| Compound | Symmetry | System | Theory | Remark | Result |
|---|---|---|---|---|---|
| RuAl | Pm-3m, #221 | vacancy-mediated Mg diffusion, substitutional on the Al site, paired with an Al vacancy, chemical potentials limited by the elemental phases or spontaneous vacancy formation, competing compounds neglected | RPBE on r2SCAN geometries | the same calculation in r2SCAN missed its lab check; a structure wasn't relaxed in its final electronic state; an upper bound; the vacancy wasn't relaxed in its final electronic state; diffusion in real samples may be far faster | activation energy of diffusion with equilibrium vacancies (Ru-rich) 5.13 eV; activation energy of diffusion with equilibrium vacancies (Al-rich) 6.40 eV |
| V2N | P-31m, #162 | vacancy-mediated W diffusion, substitutional on the V site, paired with a V vacancy, chemical potentials limited by the elemental phases or spontaneous vacancy formation, competing compounds neglected | optB86b-vdW on r2SCAN geometries | the same calculation in r2SCAN missed its lab check; a lower path may be missing; diffusion in real samples may be far faster | activation energy of diffusion with equilibrium vacancies (V-rich) 5.89 eV; activation energy of diffusion with equilibrium vacancies (N-rich) 4.25 eV |
| CuAl2 | I4/mcm, #140 | vacancy-mediated Rh diffusion, substitutional on the Al site, paired with an Al vacancy, chemical potentials limited by the elemental phases or spontaneous vacancy formation, competing compounds neglected | PBEsol on r2SCAN geometries | the same calculation in r2SCAN missed its lab check; diffusion in real samples may be far faster | activation energy of diffusion with equilibrium vacancies (Cu-rich) 1.99 eV; activation energy of diffusion with equilibrium vacancies (Al-rich) 2.26 eV |
| TiSi2 | Fddd | Ni migration by the vacancy mechanism, on Ti's site, paired with a vacancy of Ti, axes a < b < c, rich limits set by the pure elements or spontaneous vacancies, ignoring other compounds | optB86b-vdW on r2SCAN geometries | the same calculation in r2SCAN missed its lab check; an upper bound; may be too low, as another hop didn't converge; diffusion in real samples may be far faster | activation energy of diffusion with equilibrium vacancies (Ti-rich) 7.47 eV; activation energy of diffusion with equilibrium vacancies (Si-rich) 5.82 eV |
| TiN | Fm-3m | Ru migration by the vacancy mechanism, on N's site, paired with a vacancy of N, rich limits set by the pure elements or spontaneous vacancies, ignoring other compounds | r²SCAN | this method missed its lab check; diffusion in real samples may be far faster | activation energy of diffusion with equilibrium vacancies (Ti-rich) 2.75 eV; activation energy of diffusion with equilibrium vacancies (N-rich) 4.96 eV |
| TiAl3 | I4/mmm, #139 | vacancy-mediated Pd diffusion, substitutional on the Al site, paired with an Al vacancy, chemical potentials limited by the elemental phases or spontaneous vacancy formation, competing compounds neglected | RPBE on r2SCAN geometries | the same calculation in r2SCAN missed its lab check; diffusion in real samples may be far faster | activation energy of diffusion with equilibrium vacancies (Ti-rich) 2.72 eV; activation energy of diffusion with equilibrium vacancies (Al-rich) 3.24 eV |
| NiAl | Pm-3m | Pd migration by the vacancy mechanism, on Al's site, paired with a vacancy of Al, rich limits set by the pure elements or spontaneous vacancies, ignoring other compounds | r²SCAN | this method missed its lab check; an upper bound; diffusion in real samples may be far faster | activation energy of diffusion with equilibrium vacancies (Ni-rich) 3.04 eV; activation energy of diffusion with equilibrium vacancies (Al-rich) 4.10 eV |
| WC | P-6m2, #187 | vacancy-mediated Mn diffusion, substitutional on the C site, paired with a C vacancy, chemical potentials limited by the elemental phases or spontaneous vacancy formation, competing compounds neglected | PBEsol on r2SCAN geometries | the same calculation in r2SCAN missed its lab check; diffusion in real samples may be far faster | activation energy of diffusion with equilibrium vacancies (W-rich) 5.06 eV; activation energy of diffusion with equilibrium vacancies (C-rich) 5.55 eV |
| Ti5Si3 | P63/mcm | Pt migration by the vacancy mechanism, on Ti's site, paired with a vacancy of Ti, rich limits set by the pure elements or spontaneous vacancies, ignoring other compounds | RPBE on r2SCAN geometries | the same calculation in r2SCAN missed its lab check; a lower electronic state may exist; diffusion in real samples may be far faster | activation energy of diffusion with equilibrium vacancies (Ti-rich) 4.85 eV; activation energy of diffusion with equilibrium vacancies (Si-rich) 3.65 eV |
| Ti2N | P42/mnm, #136 | vacancy-mediated Si diffusion, substitutional on the Ti site, paired with a Ti vacancy, chemical potentials limited by the elemental phases or spontaneous vacancy formation, competing compounds neglected | r²SCAN | this method missed its lab check; diffusion in real samples may be far faster | activation energy of diffusion with equilibrium vacancies (Ti-rich) 5.59 eV; activation energy of diffusion with equilibrium vacancies (N-rich) 3.39 eV |
| Nb4N3 | I4/mmm, #139 | vacancy-mediated Al diffusion, substitutional on the Nb site, paired with a Nb vacancy, chemical potentials limited by the elemental phases or spontaneous vacancy formation, competing compounds neglected | optB86b-vdW on r2SCAN geometries | the same calculation in r2SCAN missed its lab check; diffusion in real samples may be far faster | activation energy of diffusion with equilibrium vacancies (Nb-rich) 5.23 eV; activation energy of diffusion with equilibrium vacancies (N-rich) 3.22 eV |
| Cu | Fm-3m, #225 | vacancy-mediated Al diffusion, on the Cu sublattice, in a pair with one Cu vacancy | PBEsol on r2SCAN geometries | the same calculation in r2SCAN missed its lab check on differences between solutes | activation energy of diffusion with equilibrium vacancies 1.95 eV; activation energy of diffusion at a fixed vacancy concentration 0.70 eV |